Calculated properties

1. cubic Pd₃ErS₄ [Pm-3n, cubic], (110)-oriented surface: RPBE (remark: perhaps lowered by a distortion) surface energy 0.6 J/m2
2. tetragonal molybdenum monoboride, (112)-oriented surface: the study of adsorption in HSE06+D4 (starting from r2SCAN's structures) ΔE_ads of H (HSE06-D4) -0.39 eV
3. hexagonal Co₁₂Ti₂P₇ [P-6, hexagonal]: DFT-r2SCAN atomic volume 11 Å^3/atom
4. tetragonal CdAg₂SiTe₄ [I-42m, tetragonal], (001)-oriented surface: HSE06, as a correction to r2SCAN+rVV10 IP (HSE06) 5.00 eV, HSE06 electron affinity 3.75 eV
5. pseudowollastonite-type strontium metasilicate: DFT-r2SCAN rigidity modulus 44 GPa, Young's modulus 113 GPa
6. cubic cadmium polonide [F-43m, cubic]: DFT-r2SCAN minimum surface energy among terminations of the (001) plane 0.254 J/m2
7. orthorhombic PtFe₅ [Cmmm, orthorhombic], (041)-oriented surface: DFT-r2SCAN vacuum work function 4.1 eV
8. trigonal Ta₁₇PdLi₁₈O₃₆ [P3m1, trigonal]: DFT-r2SCAN bulk elastic modulus 166 GPa
9. Ti8CoOs3 [P4/mmm]: DFT-r2SCAN rigidity modulus 94 GPa, Young's modulus 238 GPa
10. tetragonal BeCd₄Te₅ [I-4, tetragonal], point defect Li(Be): a hydrogen-like model (on r2SCAN+rVV10's band mass) (remark: a hydrogen-like estimate) defect acceptor level above the valence band edge 0.06 eV, ionisation energy of the defect's deepest level with respect to the closer band edge 0.06 eV
11. tetragonal InZn₂AgPo₄ [I-42m, tetragonal], (001)-oriented surface: DFT-r2SCAN (remark: on (001), next to Po and Zn) ΔE‡_diss from H₂(g) (r²SCAN) 1.426 eV, r2SCAN dissociative adsorption energy of H₂ (adjacent fragments) 1.05 eV, DFT-r2SCAN transition-state energy for bond cleavage in H₂ 1.43 eV
12. rhombohedral calcium magnesium oxide [R-3m, rhombohedral]: DFT-r2SCAN atomic volume 11 Å^3/atom
13. orthorhombic Sc₃BO₆ [Cmc2₁, orthorhombic]: r2SCAN+rVV10 atomic volume 10 Å^3/atom
14. rhombohedral ZrPrN₂ [R-3m, rhombohedral]: DFT-r2SCAN (remark: 4f levels left out) theoretical band gap 0.0 eV
15. monoclinic SnCdCu₂TeSe₃ [Cm, monoclinic]: DFT-r2SCAN formation energy from the elements -0.4 eV/atom
16. monoclinic V₄BaO₈ [C2/m, monoclinic]: r2SCAN+U atomic volume 15 Å^3/atom
17. Li2CdSiSe4 [I-42m]: DFT-HSE06 theoretical band gap 2.9 eV
18. cubic IrGe₂ [Fm-3m, cubic]: DFT-r2SCAN formation energy from the elements -0.2 eV/atom
19. monoclinic ScTe₃ [P2₁/m, monoclinic]: DFT-HSE06 theoretical band gap 0.0 eV
20. cubic CoTcHf₂ [Fm-3m, cubic]: DFT-r2SCAN minimum anti-site pair energy 0.20 eV
21. tetragonal Ni₄Nb [I4/m, tetragonal]: DFT-r2SCAN net spin moment 0.0 μB per atom
22. ZnAlAsSe [Pmn21]: DFT-HSE06 theoretical Eg (direct) 2.42 eV, ρ_calc 4.44 g/cm³, formation energy ΔEcp relative to the most competing phases 5 meV/atom
23. rhombohedral ZrHfN₂ [R-3m, rhombohedral], compare: structure: DFT-PBEsol PBEsol equilibrium volume 11.60 Å^3/atom, energy of formation ΔEf (GGA-PBEsol) -1.913 eV/atom
24. tetragonal indium vanadate [I4₁/amd, tetragonal]: DFT-HSE06 theoretical band gap 4.2 eV